1. monoclinic C₁₆H₁₉BrN₂O₂ (P2₁): r2SCAN+rVV10 shifted to the HSE06 gap absorption threshold for vertical transitions at α = 1 μm⁻¹ 5.12 eV, theoretical energy difference ΔE (absorption onset minus band gap) 0.92 eV, absorption threshold for vertical transitions at α = 10 μm⁻¹ 5.21 eV, direct-transition absorption coefficient α(589 nm) 0.00 per μm, maximum theoretical PV efficiency for a 0.5-micrometer-thick absorber (direct absorption only) 0.0 %
2. orthorhombic lanthanum niobate (Cmc2₁): r2SCAN shifted to the HSE06 gap absorption threshold for vertical transitions at α = 1 μm⁻¹ 4.67 eV, theoretical energy difference ΔE (absorption onset minus band gap) 0.25 eV, absorption threshold for vertical transitions at α = 10 μm⁻¹ 5.09 eV, direct-transition absorption coefficient α(589 nm) 0.00 per μm, maximum theoretical PV efficiency for a 0.5-micrometer-thick absorber (direct absorption only) 0.0 %
3. InAsO3 (Pnma): r2SCAN shifted to the HSE06 gap absorption threshold for vertical transitions at α = 1 μm⁻¹ 3.93 eV, theoretical energy difference ΔE (absorption onset minus band gap) 0.60 eV, absorption threshold for vertical transitions at α = 10 μm⁻¹ 4.31 eV, direct-transition absorption coefficient α(589 nm) 0.00 per μm, maximum theoretical PV efficiency for a 0.5-micrometer-thick absorber (direct absorption only) 0.4 %
4. rhombohedral Sr₁₀N₅Br₄Cl (R3̄m): r2SCAN shifted to the HSE06 gap absorption threshold for vertical transitions at α = 1 μm⁻¹ 2.95 eV, theoretical energy difference ΔE (absorption onset minus band gap) 0.04 eV, absorption threshold for vertical transitions at α = 10 μm⁻¹ 3.65 eV, direct-transition absorption coefficient α(589 nm) 0.00 per μm, maximum theoretical PV efficiency for a 0.5-micrometer-thick absorber (direct absorption only) 5.0 %
5. Li6NiFe(CO3)2(PO4)2 (Pm): r2SCAN+U shifted to the HSE06 gap absorption threshold for vertical transitions at α = 1 μm⁻¹ 5.43 eV, theoretical energy difference ΔE (absorption onset minus band gap) 1.97 eV, absorption threshold for vertical transitions at α = 10 μm⁻¹ 5.69 eV, direct-transition absorption coefficient α(589 nm) 0.00 per μm, maximum theoretical PV efficiency for a 0.5-micrometer-thick absorber (direct absorption only) 0.0 %
6. monoclinic Na₂Zn(PO₄)(OH) (P2₁/c): r2SCAN shifted to the HSE06 gap absorption threshold for vertical transitions at α = 1 μm⁻¹ 5.96 eV, theoretical energy difference ΔE (absorption onset minus band gap) 0.34 eV, absorption threshold for vertical transitions at α = 10 μm⁻¹ 6.97 eV, direct-transition absorption coefficient α(589 nm) 0.00 per μm, maximum theoretical PV efficiency for a 0.5-micrometer-thick absorber (direct absorption only) 0.0 %
7. rhombohedral NaLiGe₂Cl₆ (R3): r2SCAN+rVV10 shifted to the HSE06 gap absorption threshold for vertical transitions at α = 1 μm⁻¹ 4.65 eV, theoretical energy difference ΔE (absorption onset minus band gap) 0.06 eV, absorption threshold for vertical transitions at α = 10 μm⁻¹ 4.88 eV, direct-transition absorption coefficient α(589 nm) 0.00 per μm, maximum theoretical PV efficiency for a 0.5-micrometer-thick absorber (direct absorption only) 0.0 %
8. triclinic C₂₆H₃₈Ge₂N₄ (P1̄): r2SCAN+rVV10 shifted to the HSE06 gap absorption threshold for vertical transitions at α = 1 μm⁻¹ 3.43 eV, theoretical energy difference ΔE (absorption onset minus band gap) 0.36 eV, absorption threshold for vertical transitions at α = 10 μm⁻¹ 3.43 eV, direct-transition absorption coefficient α(589 nm) 0.00 per μm, maximum theoretical PV efficiency for a 0.5-micrometer-thick absorber (direct absorption only) 1.4 %